Computed values

Within DFT-r2SCAN, HfO₂:Ce (Pca2₁, Ce on 9.38% of cation sites) (σ = 0, Hf₂₉Ce₃O₆₄ SQS (one configuration), monodomain, direction 1 = longest axis, direction 3 = +P defined from the fluorite structure) (remark: not checked against measurements) is found to have an elastic constant C11 of 360 GPa, an elastic constant C22 of 401 GPa, an elastic constant C33 of 395 GPa, an elastic constant C23 of 137 GPa, an elastic constant C13 of 112 GPa and an elastic constant C12 of 143 GPa.

Within DFT-HSE06, Lu-substituted polar orthorhombic HfO₂ with Lu on 6.25% of cation sites and 1.56% of the O sites vacant to compensate it (σ = 0, Hf₃₀Lu₂O₆₃ SQS (one configuration), monodomain, direction 1 = longest axis, direction 3 = +P defined from the fluorite structure) (remark: not checked against measurements) is found to have an elastic constant C11 of 365 GPa, an elastic constant C22 of 406 GPa, an elastic constant C33 of 405 GPa, an elastic constant C23 of 131 GPa, an elastic constant C13 of 107 GPa and an elastic constant C12 of 142 GPa.

Within DFT-r2SCAN, Hf₀.₅Zr₀.₅O₂:Ge (Pca2₁, Ge on 6.25% of cation sites) (biaxially strained (-1%) (001) film, one Hf₁₅Zr₁₅Ge₂O₆₄ special quasi-random supercell, monodomain state, direction 1 the long axis and direction 3 the polar axis, with P measured from fluorite) (remark: not checked against measurements) is found to have an elastic constant C11 of 339 GPa, an elastic constant C22 of 395 GPa, an elastic constant C33 of 405 GPa, an elastic constant C23 of 140 GPa, an elastic constant C13 of 99 GPa and an elastic constant C12 of 140 GPa.

Within r2SCAN+rVV10, wurtzite AlN in which Si replaces 8.33% of the cations and C replaces 8.33% of the anions (zero pressure, one Al₄₄Si₄C₄N₄₄ SQS, single-domain state) (remark: not checked against measurements) is found to have an elastic constant C11 of 412 GPa, an elastic constant C12 of 139 GPa, an elastic constant C13 of 106 GPa, an elastic constant C33 of 383 GPa and an elastic constant C44 of 124 GPa.

Within DFT-PBEsol, B-substituted polar orthorhombic HfO₂ with B on 6.25% of cation sites and 1.56% of the O sites vacant to compensate it (σ = 0, Hf₃₀B₂O₆₃ SQS (one configuration), monodomain, direction 1 = longest axis, direction 3 = +P defined from the fluorite structure) (remark: not checked against measurements) is found to have an elastic constant C11 of 339 GPa, an elastic constant C22 of 358 GPa, an elastic constant C33 of 368 GPa, an elastic constant C23 of 122 GPa, an elastic constant C13 of 112 GPa and an elastic constant C12 of 129 GPa.

wurtzite AlN with Mg on 8.33% of the cation sites and Hf on 8.33% of the cation sites ((0001) film at +3% biaxial strain, one quasi-random Al40Mg4Hf4N48 cell, single domain) was studied in DFT-r2SCAN (remark: not checked against measurements), where its elastic constant C11 equals 312 GPa, its elastic constant C12 equals 104 GPa, its elastic constant C13 equals 111 GPa, its elastic constant C33 equals 217 GPa and its elastic constant C44 equals 124 GPa.

Nb- and N-doped o-ZrO₂ (Pca2₁), Nb on 6.25% of cation sites and N on 3.12% of anion sites (σ = 0, Zr₃₀Nb₂O₆₂N₂ SQS (one configuration), monodomain, direction 1 = longest axis, direction 3 = +P defined from the fluorite structure) was studied in DFT (LDA) (remark: not checked against measurements), where its elastic constant C11 equals 399 GPa, its elastic constant C22 equals 394 GPa, its elastic constant C33 equals 381 GPa, its elastic constant C23 equals 135 GPa, its elastic constant C13 equals 127 GPa and its elastic constant C12 equals 161 GPa.

wurtzite GaN with Li on 8.33% of the cation sites and Nb on 8.33% of the cation sites (stress-free, one quasi-random Ga40Li4Nb4N48 cell, single domain) was studied in DFT-PBEsol (remark: not checked against measurements), where its elastic constant C11 equals 287 GPa, its elastic constant C12 equals 121 GPa, its elastic constant C13 equals 88 GPa, its elastic constant C33 equals 272 GPa and its elastic constant C44 equals 76 GPa.

Within DFT-PBEsol, wurtzite-type AlN with lithium substituted on 2.08% and silicon on 4.17% of the cation sites (zero pressure, one Al₄₅Si₂LiN₄₈ SQS, single-domain state) (remark: not checked against measurements) is found to have an elastic constant C11 of 371 GPa, an elastic constant C12 of 133 GPa, an elastic constant C13 of 105 GPa, an elastic constant C33 of 345 GPa and an elastic constant C44 of 110 GPa.

polar orthorhombic (Pca21) Hf0.5Zr0.5O2 with Sb on 12.5% of the cation sites and compensating vacancies on 3.12% of the O sites (stress-free, one quasi-random Hf14Zr14Sb4O62 cell, single domain, axis 1 the long one and 3 along the polarization as counted from fluorite) was studied in DFT (LDA) (remark: not checked against measurements), where its elastic constant C11 equals 325 GPa, its elastic constant C22 equals 334 GPa, its elastic constant C33 equals 337 GPa, its elastic constant C23 equals 122 GPa, its elastic constant C13 equals 112 GPa and its elastic constant C12 equals 137 GPa.

Within DFT-r2SCAN, polar orthorhombic (Pca21) ZrO2 with Y on 6.25% of the cation sites and compensating vacancies on 1.56% of the O sites ((111) film at +1% biaxial strain, one quasi-random Zr30Y2O63 cell, single domain, axis 1 the long one and 3 along the polarization as counted from fluorite) (remark: not checked against measurements) is found to have an elastic constant C11 of 304 GPa, an elastic constant C22 of 366 GPa, an elastic constant C33 of 367 GPa, an elastic constant C23 of 118 GPa, an elastic constant C13 of 88 GPa and an elastic constant C12 of 115 GPa.

Within DFT (LDA), La-substituted polar orthorhombic ZrO₂ with La on 6.25% of cation sites and 1.56% of the O sites vacant to compensate it (biaxially strained (+3%) (001) film, one Zr₃₀La₂O₆₃ special quasi-random supercell, monodomain state, direction 1 the long axis and direction 3 the polar axis, with P measured from fluorite) (remark: not checked against measurements) is found to have an elastic constant C11 of 208 GPa, an elastic constant C22 of 320 GPa, an elastic constant C33 of 304 GPa, an elastic constant C23 of 101 GPa, an elastic constant C13 of 69 GPa and an elastic constant C12 of 55 GPa.